Calculated properties

Calculations on a single Rh adatom on bare β-Si3N4(0001) (unreacted with the surface) with HSE06+D3(BJ)//r²SCAN+rVV10 (remark: the same calculation in r2SCAN+rVV10 missed its lab check; the surface is metastable, as it has a lower form) yield an adatom binding energy E_b, free-atom reference (positive = bound) of 4.61 eV.